Crystal; System; Functional; Remark; NQCC C_Q for ¹⁷O [MHz]
amorphous InGaZnO4 with a low mass density of 5.53 g cm⁻³; "O atom (bonded to 1 In, 1 Ga and 1 Zn; to 1 In, 1 Ga and 2 Zn without the defect; 2.23 Å from the defect) at an O vacancy holding one H (charge -1; as H on metal; the missing O was bonded to 3 In and 1 Ga; nearest metals Zn at 1.4 Å, In at 1.8 Å, In at 2.3 Å, Ga at 3.0 Å and Ga at 3.5 Å)"; LAK on r²SCAN geometries; "such values missed their lab check; a learned potential made the glass; metals trap two of the electrons, and in HSE06 such forms are almost never as stable as charge +1; includes a lasting rearrangement of the glass"; 5.23